DFT results

compound; space group; case; functional; result
Hf2CN; R-3m, rhombohedral; (10-11) slab, terminated by Hf over C; r²SCAN; work function 3.29 eV
Sc3IrO; Cmcm; (001) surface, ending in half a plane of O over Sc; r²SCAN; isotropic part of the surface stress tensor (positive for tension) 0.2 N/m